With one-shot HSE06 on r²SCAN+rVV10 orbitals and geometries, we obtain for an isolated slab with 6 metal-atom layers built from bulk antipolar Pbca Hf0.5Zr0.5O2 in the (010) orientation (bare slab biaxially strained by +3%, Hf and Zr on alternating cation planes, indices based on a 10.0 × 5.2 × 5.1 Å unit cell) (remark: not checked against measurements; it may have no barrier to the lower form; only metastable; the k-mesh can miss a band edge) an electron affinity (from the bulk band edge, face with the higher vacuum level) of 3.65 eV.